First-principles data

Compound & Symmetry & Theory & Result \\
\hline
intermetallic CaPdGa₂Al₄ & P4/mmm, no. 123 & r2SCAN & ε_2^inter(0.5 eV) 45; ε_2^inter(0.75 eV) 24; ε_2^inter(1 eV) 19; ε_2^inter(1.25 eV) 19; ε_2^inter(1.5 eV) 17; ε_2^inter(2 eV) 16 \\
KO₉PtS₂ & P1̄, no. 2 & r2SCAN & average volume per atom 13.5 Å3/atom \\